With HSE06, we obtain for the (10-10) surface of Zr6PdTe2 [P-62m] (13.3 Å film) a work function Φ of 3.73 eV.
Calculations on WNi8 [I4/mmm] with MEAM (force field) yield a K<sub>0</sub> of 233 GPa.
Calculations on a neutral Mn-on-Nb antisite in Nb2Mn3Ir [P63/mmc] (36-atom cell, from the pure elements) with TM (remark: doubtful: it includes the strain energy of another functional's geometry) yield an E<sub>form</sub> of 1.15 eV.
Calculations on the (001) surface of PdNi2B [Cmcm] (13.3 Å film) with PBEsol yield a work function Φ of 4.31 eV.
With LDA, we obtain for MgSc<sub>3</sub>Ir<sub>2</sub> [P4/mmm, tetragonal] a density of states N(E) averaged over approximately E<sub>F</sub> ± 0.4 eV of 0.621 states/eV per atom.
Calculations on a neutral Al-site vacancy (VAl) (site 1 of 2) in ordered CoGa<sub>0.25</sub>Al<sub>0.75</sub> [Pmmm, orthorhombic] (32-atom cell, chemical potentials of the pure elements) with PBEsol yield an E<sub>form</sub> of 3.32 eV.
With r2SCAN, we obtain for RuIr<sub>3</sub>Co<sub>2</sub> [P-1, triclinic] (remark: not the ground state) a density of states N(E) averaged over approximately E<sub>F</sub> ± 0.4 eV of 1.093 states/eV per atom, an electron spin polarization in an energy window around E<sub>F</sub> of -15.08 % and a largest single-site spin moment (m<sub>max</sub>) of 2.010 μ_B.
With HSE06, we obtain for Cs<sub>3</sub>PSe<sub>3</sub> [R3m, rhombohedral] an average volume per atom of 39.0 Å³/atom.
With HSE06, we obtain for LaScAl<sub>2</sub>O<sub>6</sub> [P4/mmm, tetragonal] (remark: doubtful: it includes the strain energy of another functional's geometry) a LaAlO<sub>3</sub>–ScAlO<sub>3</sub> mixing energy (Pm-3m endmembers as reference) of 15.64 meV atom⁻¹.
With MGGAC, we obtain for a sheet of LaH2I [R-3m] (1 layer) an E<sub>vac</sub> − E<sub>CBM</sub> of 3.86 eV.
Calculations on the (100) surface plane of Sr<sub>2</sub>Ti<sub>2</sub>Bi<sub>2</sub>OF<sub>2</sub> [I4/mmm, tetragonal] (6.1 Å thin film) with r2SCAN+SOC yield a work function Φ of 2.82 eV.
With HSE06, we obtain for the (001) surface of ZrF4 [P21/c] (15.3 Å film) an E<sub>vac</sub> − E<sub>CBM</sub> of 4.54 eV.
With r2SCAN+rVV10, we obtain for the (010) surface plane of ordered Ga<sub>0.6</sub>Al<sub>0.4</sub>P<sub>0.8</sub>Sb<sub>0.2</sub> [Imm2, orthorhombic] (7.9 Å thin film) an E<sub>vac</sub> − E<sub>CBM</sub> of 4.19 eV.
With PBEsol+DMFT, we obtain for VSn<sub>2</sub>TaSe<sub>8</sub> [P2/m, monoclinic] a largest local d moment surviving at long times in the paramagnet of 1.389 μ_B, a maximum short-time (τ = 0) d-shell moment of 2.151 μ_B and a quasiparticle mass enhancement of 1.904.
Calculations on a nanosheet of InAlS<sub>2</sub>Se [Cmc2<sub>1</sub>, orthorhombic] (1 monolayer) with rev-vdW-DF2 yield an E<sub>vac</sub> − E<sub>CBM</sub> of 4.92 eV.
Calculations on the (10-10) surface of InAl2P2As [P63mc] (6.9 Å film) with HISS yield an E<sub>vac</sub> − E<sub>VBM</sub> of 5.58 eV.
With PBEsol, we obtain for Zr on the Ti site (ZrTi) (next to 3 In, 8 Pd and 3 Ti) in Ti<sub>2</sub>Pd<sub>3</sub>In [P-3m1, trigonal] (1-in-12 replacement) a substitution energy of -0.27 eV.
With r2SCAN, we obtain for Al substituting for Sn (5-fold site) in Ba2Pd4AuSn3 [C222] (1 in 9) a density of states N(E) averaged over approximately E<sub>F</sub> ± 0.4 eV of 0.502 states/eV per atom.
With r2SCAN+rVV10+SOC, we obtain for Zr<sub>6</sub>V<sub>5</sub>BiC<sub>2</sub> [R3m, rhombohedral] (distant dopant pair) a density of states N(E) averaged over approximately E<sub>F</sub> ± 0.4 eV of 1.113 states/eV per atom.
Calculations on Mo<sub>4</sub>C<sub>3</sub>Si [Pmm2, orthorhombic] with r2SCAN yield an a of 2.976 Å, a b-axis lattice constant of 5.947 Å and a lattice parameter c of 5.213 Å.
Calculations on the (001) surface of Nb2W8Mo [C2/m] (6.8 Å film) with r2SCAN yield a ⟨d<sub>NN</sub>⟩ of 2.638 Å, a distance between the top and bottom atomic planes of the slab of 5.766 Å and a smallest interatomic separation of 2.580 Å.
With PET-MAD-S 1.6 (machine-learned potential), we obtain for a neutral Ir vacancy (site 1 of 2) in Y5Ir4Pd [P4/mmm] (40-atom cell, from the pure elements) an E<sub>form</sub> of 1.27 eV.
With HSE12, we obtain for the (100) surface plane of MgGa<sub>2</sub>GeN<sub>4</sub> [I-42m, tetragonal] (9.2 Å thin film) a computed smallest direct gap of 1.261 eV.
Calculations on a neutral Ga-on-Pd antisite in CaRuPd2Ga4 [R-3m] (32-atom cell) with r2SCAN yield a density of states N(E) averaged over approximately E<sub>F</sub> ± 0.4 eV of 0.344 states/eV per atom.
Calculations on Bi substituting for Pt in PtTe2 [P-3m1] (1 in 9) with PET-MAD-S 1.6 (machine-learned potential) yield a substitution energy of 1.65 eV.
With LDA, we obtain for the (0001) surface plane of Co [P6/mmm, hexagonal] (4.0 Å thin film) a density of states N(E) averaged over approximately E<sub>F</sub> ± 0.2 eV of 1.505 states/eV per atom, an electron spin polarization in an energy window around E<sub>F</sub> of -65.13 %, a largest single-site spin moment (m<sub>max</sub>) of 1.824 μ_B, a MAE (positive for easy axis) of 0.184 meV atom⁻¹, a MAE per unit area of the film (positive for easy axis) of 1.145 mJ/m² and a μ<sub>orb</sub> of the most magnetic element of 0.070 μ_B.
Calculations on Re on the Nb site (ReNb) in ferroelectric LiNbO<sub>3</sub> [R3c, rhombohedral] (1-in-8 replacement) with DSH yield a computed occupied-unoccupied gap of 2.236 eV, a total spin magnetic moment of the cell of 2 μ_B and a largest single-site spin moment (m<sub>max</sub>) of 1.121 μ_B.
With LDA, we obtain for the neutral Li interstitial (Li<sub>i</sub>) in BaScP<sub>2</sub>O<sub>8</sub> [P-3m1, trigonal] (36-atom supercell) a density of states N(E) averaged over approximately E<sub>F</sub> ± 0.4 eV of 0.613 states/eV per atom.
With HISS, we obtain for the (100) surface plane of Ti<sub>5</sub>ZnGa<sub>2</sub> [I4/mmm, tetragonal] (6.0 Å thin film) a work function Φ of 4.03 eV.
Calculations on the (110) surface plane of PdAgZn<sub>2</sub> [Fm-3m, cubic] (4.3 Å thin film) with rev-vdW-DF2 (remark: doubtful) yield a density of states N(E) averaged over approximately E<sub>F</sub> ± 0.2 eV of 0.312 states/eV per atom.
With PBEsol, we obtain for Zn<sub>7</sub>S<sub>3</sub>Se<sub>4</sub> [Imm2, orthorhombic] an average volume per atom of 21.0 Å³/atom.
With HSE06, we obtain for Ba<sub>2</sub>HgAsP [Cmc2<sub>1</sub>, orthorhombic] a mean interatomic distance between phosphorus and its 2 nearest neighbouring atoms of 2.660 Å.